Computed values

Crystal  System  Functional  Wiberg bond index of the forming In–O bond
the first transition state in the aqueous cleavage of the In-O bond of In(OH)2(H2O)-OIn(OH)2(H2O) (a cluster model of In2O3) by oxalic acid  3 further explicit waters, etchant at 1 mol/L, a path on which the metal first binds the new group; at this point: In-O forms  ωB97M-V/SMD//B3LYP-D4  0.15